Calculated properties

TM predicts that In4NPBi2 in P3m1 (at 2 GPa) (remark: doubtful) has a mean density of states in a window of roughly ±0.2 eV centred on EF of 0.449 states/eV per atom.
HSE gives Bi2LaO4Cl in P4/mmm a formation energy per atom of -2.01 eV/atom.